{"compound": "CaMg9Ni3", "space_group": "C2/m", "method": "r2SCAN", "Ca 3d PDOS at EF (states/eV/Ca atom)": 0.79, "Ni 3d PDOS at EF (states/eV/Ni atom)": 0.51}
{"compound": "Y6C3S", "space_group": "P21/m", "method": "r2SCAN", "Y 4d PDOS at EF (states/eV/Y atom)": 0.49, "C 2p PDOS at EF (states/eV/C atom)": 0.062, "S 3p PDOS at EF (states/eV/S atom)": 0.036}